Computed values

- Ba2AgTe4 (space group P-4m2): r2SCAN+rVV10 worst-axis ρ0λ 318 ×10⁻¹⁶ Ω m²
- Mg3Zn8Sn (space group P3m1): r2SCAN worst-axis ρ0λ 16.2 ×10⁻¹⁶ Ω m²
- UPdGa5 (space group P4/mmm): r2SCAN worst-axis ρ0λ 30.6 ×10⁻¹⁶ Ω m²
- LaAuIn5 (space group P4/mmm): r2SCAN worst-axis ρ0λ 20.7 ×10⁻¹⁶ Ω m²
- PdAuBi4 (space group P21/c): r2SCAN+rVV10 worst-axis ρ0λ 16.9 ×10⁻¹⁶ Ω m²
- Ga2SnSb (space group I-42d): r2SCAN+rVV10 worst-axis ρ0λ 19.9 ×10⁻¹⁶ Ω m²
- La2Ni4Ga3Al (space group P-4m2): r2SCAN worst-axis ρ0λ 25.5 ×10⁻¹⁶ Ω m²
- Ca2Au7Ge2 (space group C2/m): r2SCAN worst-axis ρ0λ 28.2 ×10⁻¹⁶ Ω m²
- Ca3YGa4 (space group P4/mmm): r2SCAN worst-axis ρ0λ 14.2 ×10⁻¹⁶ Ω m²
- Sc4MgRhGa2 (space group R-3m): r2SCAN worst-axis ρ0λ 20.9 ×10⁻¹⁶ Ω m²
- AcAmB12 (space group P4/mmm): r2SCAN worst-axis ρ0λ 39.0 ×10⁻¹⁶ Ω m²
- Sc5CS4 (space group I4/mmm): r2SCAN worst-axis ρ0λ 30.7 ×10⁻¹⁶ Ω m²